Simulation summary

Compound	Case	Method	Remark	Thermodynamic threshold energy at 0 K [eV]
ionizing collision of an electron with a free PtF3 molecule producing PtF2 + F⁺ + 2e	-	r²SCAN-D4//ωB97X-D3(BJ)	not checked against measurements	19.96
the gas-phase dissociative electron attachment e⁻ + TeOF3 → TeOF2 + F⁻	-	ωB97M-V//ωB97X-D3(BJ)	not checked against measurements	-1.41
gas-phase dissociative electron attachment e⁻ + SnCpCl3 → SnCpCl2 + Cl⁻	-	ωB97M-V//ωB97X-D3(BJ)	not checked against measurements	0.06
gas-phase dissociative ionization e⁻ + Ru(allyl)Br → Ru(allyl) + Br⁺ + 2 e⁻	-	B2GP-PLYP-D3(BJ)//ωB97X-D3(BJ)	not checked against measurements	15.25
BFCl⁺ + H + 2e⁻ channel in electron ionization of gaseous BHFCl	-	PBE0-D3(BJ)//ωB97X-D3(BJ)	not checked against measurements	12.31
gas-phase dissociative electron attachment e⁻ + Zn(allyl)Me → Zn(allyl) + CH3⁻	-	PBE0-D3(BJ)//ωB97X-D3(BJ)	not checked against measurements	2.98
ionizing collision of an electron with a free GeF(OH) molecule producing Ge(OH) + F⁺ + 2e	-	CCSD(T)//ωB97X-D3(BJ)	not checked against measurements	23.01
gas-phase ion-pair formation e⁻ + SiMe3(OtBu) → SiMe2(OtBu)⁺ + CH3⁻ + e⁻	-	PBE0-D3(BJ)//ωB97X-D3(BJ)	not checked against measurements	9.65
the gas-phase dissociative electron attachment e⁻ + AcOMe → OAc + CH3⁻	parent molecule: methyl acetate	B2GP-PLYP-D3(BJ)//ωB97X-D3(BJ)	not checked against measurements	3.66
the gas-phase dissociative electron attachment e⁻ + SiOCl → SiO + Cl⁻	-	PBE0-D3(BJ)//ωB97X-D3(BJ)	not checked against measurements	-1.45
gas-phase ion-pair formation e⁻ + Nb(OEt)4 → Nb(OEt)3⁺ + OEt⁻ + e⁻	-	PBE0-D3(BJ)//ωB97X-D3(BJ)	not checked against measurements	7.76
electron-impact dissociative attachment of YBr3 gas forming YBr2 and Br⁻	-	ωB97M-V//ωB97X-D3(BJ)	not checked against measurements	1.39
the gas-phase dissociative ionization e⁻ + Ir(MeCp)(C2H4)2 → Ir(MeCp)(C2H4) + C2H4⁺ + 2 e⁻	-	r²SCAN-D4//ωB97X-D3(BJ)	not checked against measurements	12.32
the gas-phase dissociative ionization e⁻ + Cu(CO) → Cu + CO⁺ + 2 e⁻	-	r²SCAN-D4//ωB97X-D3(BJ)	not checked against measurements	14.78
gas-phase dissociative ionization e⁻ + SnMe(SiH3) → Sn(SiH3)⁺ + CH3 + 2 e⁻	-	PBE0-D3(BJ)//ωB97X-D3(BJ)	not checked against measurements	9.39
the gas-phase dissociative electron attachment e⁻ + NbBr5 → NbBr4 + Br⁻	-	r²SCAN-D4//ωB97X-D3(BJ)	not checked against measurements	-0.94
gas-phase dissociative ionization e⁻ + ZrCp(OH)3 → Zr(OH)3 + Cp⁺ + 2 e⁻	-	B2GP-PLYP-D3(BJ)//ωB97X-D3(BJ)	not checked against measurements	12.24
gas-phase ion-pair formation e⁻ + Ti(NEt2)2 → Ti(NEt2)⁻ + NEt2⁺ (rearranged) + e⁻	-	B2GP-PLYP-D3(BJ)//ωB97X-D3(BJ)	not checked against measurements	8.05
gas-phase dissociative ionization e⁻ + InMePh → InMe⁺ + Ph + 2 e⁻	-	CCSD(T)//ωB97X-D3(BJ)	not checked against measurements	8.96
gas-phase dissociative electron attachment e⁻ + GeCl3(acac) → GeCl2(acac)⁻ (rearranged) + Cl	acac: acetylacetonato	r²SCAN-D4//ωB97X-D3(BJ)	not checked against measurements	0.18
ionizing collision of an electron with a free CBrI2 molecule producing CI2 + Br⁺ + 2e	-	ωB97M-V//ωB97X-D3(BJ)	not checked against measurements	14.16
gas-phase dissociative ionization e⁻ + dmp → (CH3)2NCH2CHCH2 + H⁺ + 2 e⁻	parent molecule: 3-dimethylaminopropyl radical	B2GP-PLYP-D3(BJ)//ωB97X-D3(BJ)	not checked against measurements	14.95
gas-phase ion-pair formation e⁻ + SiMe2(OSiH3) → SiMe(OSiH3)⁺ + CH3⁻ + e⁻	-	CCSD(T)//ωB97X-D3(BJ)	not checked against measurements	10.19
ion-pair production in the gas phase (e + NbO(OH)3 → NbO(OH)2⁺ + OH⁻ + e)	-	CCSD(T)//ωB97X-D3(BJ)	not checked against measurements	11.00
electron-impact dissociative attachment of GaClI2 gas forming GaI2 and Cl⁻	-	ωB97M-V//ωB97X-D3(BJ)	not checked against measurements	0.38
gas-phase ion-pair formation e⁻ + ScMe2 → ScMe⁺ + CH3⁻ + e⁻	-	B2GP-PLYP-D3(BJ)//ωB97X-D3(BJ)	not checked against measurements	8.81
gas-phase ion-pair dissociation e⁻ + TiOF → TiO⁺ + F⁻ + e⁻	-	B2GP-PLYP-D3(BJ)//ωB97X-D3(BJ)	not checked against measurements	9.25
Zr(OH)2⁺ + O + 2e⁻ channel in electron ionization of gaseous ZrO(OH)2	-	ωB97M-V//ωB97X-D3(BJ)	not checked against measurements	13.56
gas-phase dissociative ionization e⁻ + SbCl2(OEt) → SbCl(OEt)⁺ + Cl + 2 e⁻	-	r²SCAN-D4//ωB97X-D3(BJ)	not checked against measurements	11.07
gas-phase DEA reaction SO(OH)2 + e⁻ → SO2(OH)⁻ + H	parent molecule: sulfurous acid	r²SCAN-D4//ωB97X-D3(BJ)	not checked against measurements	0.43
the gas-phase dissociative ionization e⁻ + Si(tBu)Cl2 → SiCl2 + tBu⁺ + 2 e⁻	-	PBE0-D3(BJ)//ωB97X-D3(BJ)	not checked against measurements	8.49
gas-phase dissociative ionization e⁻ + ZnMe(NMe2) → ZnMe + NMe2⁺ + 2 e⁻	-	B2GP-PLYP-D3(BJ)//ωB97X-D3(BJ)	not checked against measurements; a ground state's spin is unsure; the ion is taken intact, though it has a lower isomer	11.79